First-principles data

Formula	Symmetry	Theory	Result
FeNi2Ge3	Pnma	DFT-r2SCAN	atomic volume 13 Å³ per atom
(001)-oriented NiCuCa₂N₂ surface	P4₂/mnm	DFT-PBEsol	E_vac − E_F 1.9 eV
Mn₃Zr₃N	Fd3̄m	DFT-r2SCAN	bulk modulus B 113 GPa
Fe₃CoCs₃O₈	P1	the RPA on the spins' coupling (on r2SCAN+U's orbitals)	RPA energy difference ΔE = E(AFM) − E(FM) -494 meV per magnetic atom